At the r2SCAN level, an O atom (bonded to 3 In and 1 Ga; 3.04 Å from the defect) at interstitial H (charge +1; as a hydroxyl; nearest metals In at 2.6 Å, In at 2.6 Å, In at 2.8 Å, In at 2.9 Å and In at 3.1 Å) in amorphous oxide with a metal composition of In:Ga:Zn = 3:1:1 (remark: such values missed their lab check; a learned potential made the glass) shows a ¹⁷O quadrupolar coupling constant C_Q of 2.75 MHz and an electric field gradient asymmetry parameter of 0.50.
According to PBEsol on rescaled r²SCAN geometries, a free-standing 0.69 nm thick (100) film of NbAs in I41md (4 atomic layers) (remark: a slightly lower magnetic state may exist) has a N(E_F) of 0.903 states/(eV atom).
According to PBEsol, polar o-ZrO2 with 3.12% of the cations replaced by Be and 1.56% of the O sites left vacant as compensation (ε_biax = +2%, (001) film, one Zr31BeO63 SQS, monodomain, axes: 1 long, 3 along P (P = 0 in fluorite)) (remark: not checked against measurements) has a 33 component of the piezoelectric stress tensor e of -2.51 C/m², a 31 component of the piezoelectric stress tensor e of -2.78 C/m², a 32 component of the piezoelectric stress tensor e of -2.20 C/m², a 15 component of the piezoelectric stress tensor e of -0.28 C/m² and a 24 component of the piezoelectric stress tensor e of 0.55 C/m².
At the PBEsol on r²SCAN geometries level, low-density amorphous SiO2 with a single Cu interstitial (midgap Fermi level) (remark: not checked against measurements; the glass is a bond-switching model) shows an equilibrium charge state of 1 e.
At the PBEsol ΔSCF on r²SCAN+rVV10 geometries level, an F atom (bonded to W; F-W 1.84 Å; one of 2 alike) of intact adsorbed WF6 on hydroxylated m-HfO2(-111) with terminal and bridging OH coverages of 2.3 and 2.3 nm⁻² (coverage = 0.76/nm2) (remark: not checked against measurements) shows a ΔE_B(F 1s) relative to W-bonded F in WF6 gas of -3.02 eV.
According to ωB97M-V//ωB97X-D3(BJ), the gas-phase dissociation GeHMe2Cl⁺ → GeHMeCl + CH3⁺ (remark: not checked against measurements) has a 0 K dissociation energy of 3.30 eV.
At the PBE0-D3(BJ) on r²SCAN+rVV10 geometries level, the reaction Zn-O + H2O → Zn-OH + H-O of one molecule with one Zn-O bond in Zn2SiO4 in the amorphous state (at the bond with the most stable TS found) (remark: barely checked against measurements; a learned potential made the glass; probably about 0.2 eV too low, to judge by coupled cluster on molecules; the search is unsure in glasses with a metal; the molecule may have easier ways to react; the attacked bond doesn't fully break; includes the molecule's move from another atom, where it may react more easily) shows an activation barrier ΔE‡ referenced to the molecule's most stable precursor state at the bond of 0.26 eV.
At the HSE06 level, an interstitial lithium atom in α-quartz SiO2 (charge 0, spin 1/2, about C1 symmetry, nucleus: Si with 4 O at 1.65 to 1.76 Å, with the most spin) (remark: this charge is never the stable one; its structure isn't quite that of the measured centre) shows a Voronoi atomic spin population ρ of 0.517 electrons, a s contribution to the site's PAW-sphere spin magnetisation of 0.108 electrons, a p-projected spin magnetization within the atom's PAW sphere of 0.105 electrons and a d-orbital spin population in the atom's PAW sphere of 0.028 electrons.